First-principles data

OH-terminated α-cristobalite SiO2(101) bearing 4.9 single Si–OH groups per square nanometer, C atom (in C12H15HfS; bonded to H, 2 C and Hf; one of 8 alike) of the adsorbed product of the step O-Hf(MeCp)2(OMe)* + H2S → O-Hf(MeCp)2(SH)* + MeOH (earlier: Hf(MeCp)2Me(OMe) binds at O-H and loses Me as CH4), surface concentration Γ = 0.61 nm⁻² by r2SCAN ΔSCF on r2SCAN+rVV10 geometries (remark: not checked against measurements; the product may have lower forms) -> core-level C 1s binding-energy shift (relative to C bonded to H, 2 C and Hf in gaseous Hf(MeCp)2Me(OMe), a mean over 4 such atoms) 0.43 eV, initial-state part of the C 1s shift (relative to C bonded to H, 2 C and Hf in gaseous Hf(MeCp)2Me(OMe), a mean over 4 such atoms) 1.00 eV, final-state (screening) part of the C 1s shift (relative to C bonded to H, 2 C and Hf in gaseous Hf(MeCp)2Me(OMe), a mean over 4 such atoms) -0.57 eV
Ge(100)(2×1) with 0.5 ML OH and 0.5 ML H paired on each dimer, with OH confined to one side of the row, C atom (in C2H6In; bonded to 3 H and In; one of 2 alike) of reacted InMe3 (split into C2H6In (on O) and CH3 (on Ge)), surface concentration Γ = 0.78 nm⁻² by HSE06 ΔSCF on r2SCAN+rVV10 geometries (remark: not checked against measurements; other products may be lower) -> C 1s CLS (ref.: C bonded to 3 H and In in InMe3 gas) -0.84 eV
Mo(110)-(2×1) with 0.5 ML of O in threefold hollow sites, C atom (bonded to 3 F and C; one of 2 alike) of intact adsorbed hexafluoroacetylacetone (enol), surface concentration Γ = 0.89 nm⁻² by PBEsol ΔSCF on r2SCAN+rVV10 geometries (remark: not checked against measurements; at best metastable, as a reacted form is lower) -> core-level C 1s binding-energy shift (relative to C bonded to 3 F and C in gaseous Hhfac, a mean over 2 such atoms, after adding the adsorbate-free surface's work function) -2.08 eV
Ta2O5 (amorphous, 4.7 surface OH per nm²), C atom (bonded to 2 O and C) of intact adsorbed acetic acid, surface concentration Γ = 0.79 nm⁻² by HSE06 ΔSCF on r2SCAN+rVV10 geometries (remark: not checked against measurements; one small patch, and a learned potential made the glass; the surface is metastable, as it has a lower form; at best metastable, as a reacted form is lower; less sure, as electrons probably drifted into a level that the hole pulls down) -> chemical shift ΔE_b of the carbon 1s binding energy relative to carbon bonded to 2 oxygen atoms and to carbon in AcOH vapour -0.91 eV
unpassivated silicon (100) in the p(2×2) tilted-dimer structure, C atom (bonded to 2 H, N and C; C-N 1.50 Å, C-C 1.52 Å; one of 2 alike) of intact adsorbed Hf(NEtMe)4, surface concentration Γ = 0.42 nm⁻² by HSE06 ΔSCF on r2SCAN+rVV10 geometries (remark: not checked against measurements) -> C 1s XPS peak shift in binding energy, referenced to C with bonds to 2 H, N and C in Hf(NEtMe)4 vapour 0.07 eV
hydroxylated m-HfO2(-111) slab with 2.3 singly coordinated and 2.3 bridge-bonded OH groups per nm² of surface, C atom (bonded to 3 C and Ru; one of 3 alike) of intact adsorbed (2,4-dimethylpentadienyl)(ethylcyclopentadienyl)ruthenium, surface concentration Γ = 0.76 nm⁻² by PBEsol ΔSCF on r2SCAN+rVV10 geometries (remark: not checked against measurements) -> core-level C 1s binding-energy shift (relative to C bonded to 3 C and Ru in gaseous Ru(EtCp)(dmpd), a mean over 3 such atoms) -0.06 eV
O-precovered Ru(0001) (0.25 ML, hcp sites, 2×2), C atom (bonded to 3 H and C) of intact adsorbed Pt(MeCp)Me3, surface concentration Γ = 0.99 nm⁻² by r2SCAN ΔSCF on r2SCAN+rVV10 geometries (remark: not checked against measurements; partly dissociated, with a bond stretched by over 18%) -> core-level C 1s binding-energy shift (relative to C bonded to 3 H and C in gaseous Pt(MeCp)Me3, after adding the adsorbate-free surface's work function) -1.18 eV, initial-state part of the C 1s shift (relative to C bonded to 3 H and C in gaseous Pt(MeCp)Me3, after adding the adsorbate-free surface's work function) 0.71 eV, final-state (screening) part of the C 1s shift (relative to C bonded to 3 H and C in gaseous Pt(MeCp)Me3, after adding the adsorbate-free surface's work function) -1.89 eV
Cu(111) (clean surface), C atom (in C4CoO4; bonded to O and Co, and to Cu of the surface; one of 6 alike) of reacted Co2(CO)8 (split into 2 × C4CoO4 (on Cu)), surface concentration Γ = 1.14 nm⁻² by r2SCAN ΔSCF on r2SCAN+rVV10 geometries (remark: not checked against measurements; other products may be lower) -> core-level C 1s binding-energy shift (relative to C bonded to O and Co in gaseous Co2(CO)8, a mean over 6 such atoms, after adding the adsorbate-free surface's work function) -2.88 eV, initial-state part of the C 1s shift (relative to C bonded to O and Co in gaseous Co2(CO)8, a mean over 6 such atoms, after adding the adsorbate-free surface's work function) -0.14 eV, final-state (screening) part of the C 1s shift (relative to C bonded to O and Co in gaseous Co2(CO)8, a mean over 6 such atoms, after adding the adsorbate-free surface's work function) -2.74 eV